Computed values

Formula & System & Functional & Remark & Vertical trap level E_T − E_V(Si) for charge +1 → 0 [eV] & Reorganisation energy released in charge state 0 after vertical charge transition from +1 [eV] & Vertical trap level E_T − E_V(Si) for charge 0 → +1 [eV] & Reorganisation energy released in charge state +1 after vertical charge transition from 0 [eV] & Offset ΔQ of the potential energy minima in the configuration coordinate diagram, +1/0 [amu^½ Å] \\
\hline
nitrided SiO2 on Si(110) & Si dangling bond (backed by three Si, a centre of the Pb family) near the interface, 0.8 Å into the Si from interface 1 & HSE & one site in one model; this method failed its lab check & 0.34 & 0.24 & -0.11 & 0.21 & 2.3 \\